Calculated properties

crystal  case  theory  remark  mean bond length from Ru to the ligand's sulfuryl O [Å]  average Ru–O_w bond distance [Å]  count of donated hydrogen bonds to outer-sphere water  number of H-bonds accepted by the solute from the outer waters
aqueous [Ru(SO4)(H2O)5]⁺ ion  octahedral, doublet, ligand bound by 1 sulfuryl O; ligand, in any protonation state: sulfate  B3LYP-D4/C-PCM with 12 explicit outer waters  a structure keeps a stray imaginary mode  2.024  2.067  8  4